DFT results

solid Dy(C5Me5)2(allyl), crystalline molecular solid, I-4 symmetry, primitive-cell Z = 4 / rev-vdW-DF2 / mean Dy-C bond length 2.640 Å / shortest intermolecular C-H contact 2.58 Å / shortest intermolecular C-C contact 3.31 Å / shortest intermolecular H-H contact 2.34 Å